Calculated properties

NH2 adsorbed on Mo(110) precovered with 1.1 PhMe per nm², 1.75 nm² cell by RPBE//rev-vdW-DF2 (remark: the same calculation in rev-vdW-DF2 missed its lab check on clean surfaces; the clean surface's cell may differ in width) -> coverage-induced change in adsorption energy from the clean surface (positive if weaker) 0.08 eV
CH3OH(ads) on Rh(211) with an initial acetylacetonate coverage of 1.7 per nm², 1.78 nm² cell, acac: acetylacetonate by r2SCAN+rVV10//rev-vdW-DF2 (remark: the same calculation in rev-vdW-DF2 missed its lab check on clean surfaces; the slab's lower magnetic state isn't used; the clean surface's cell may differ in width) -> coverage-induced change in adsorption energy from the clean surface (positive if weaker) -0.24 eV